Simulation summary

r²SCAN run on Lu5Ge3 [No. 193], (10-11) slab finished: surface energy σ = 1.51 J m-2
r²SCAN run on BaTi6O13 [No. 2], (11-2) slab finished: surface energy σ = 0.79 J m-2
r²SCAN+rVV10 run on CaInI3 [No. 63], (041) slab (remark: perhaps lowered by a distortion) finished: surface energy σ = 0.23 J m-2
r²SCAN+rVV10 run on Bi2InO6 [P321], (11-21) surface finished: surface energy σ = 0.97 J m-2
r²SCAN run on Ag2CdSiSeS3 [Cm], (001) surface finished: surface energy σ = 0.32 J m-2
r²SCAN run on Ta4V9 [No. 166], (20-25) slab finished: surface energy σ = 2.73 J m-2
r²SCAN run on Mg7NiSc16O32 [No. 215], (100) slab (remark: may be polar) finished: surface energy σ = 1.75 J m-2
r²SCAN+U run on double perovskite Ba2MgMoO6, (210) slab finished: surface energy σ = 1.18 J m-2